DFT results

According to RPBE, isolated W_ad on Cu(111) (biaxial tension, ε = 3%) (remark: the same calculation in r2SCAN+rVV10 missed its lab check on metal adatoms) has an atomic adsorption energy with respect to the isolated atom (negative means binding) of -2.602 eV.

According to DFT-PBEsol, a single Ru adatom on one layer of pseudomorphic Ni on Ru(0001) (remark: the same calculation in r2SCAN+rVV10 missed its lab check on metal adatoms; the adatom is metastable, as it's lower once it enters or rearranges the surface; it's partly embedded in the top layer; the added element's arrangement is assumed) has an atomic adsorption energy with respect to the isolated atom (negative means binding) of -5.904 eV.

At the DFT-PBEsol level, a single Ti adatom on Mo(100) (remark: the same calculation in r2SCAN+rVV10 missed its lab check on metal adatoms) shows an atomic adsorption energy with respect to the isolated atom (negative means binding) of -6.519 eV.

According to DFT-PBEsol, a single Mo adatom on W(110) with Sb in a quarter of its top layer (remark: the same calculation in r2SCAN+rVV10 missed its lab check on metal adatoms; the adatom is metastable, as it's lower once it enters or rearranges the surface; the added element's arrangement is assumed) has an atomic adsorption energy with respect to the isolated atom (negative means binding) of -5.150 eV.

At the r²SCAN+rVV10 level, a single Cu adatom on Ir(111) with a quarter monolayer of C (remark: this method missed its lab check on metal adatoms; the added element's arrangement is assumed) shows an atomic adsorption energy with respect to the isolated atom (negative means binding) of -4.219 eV.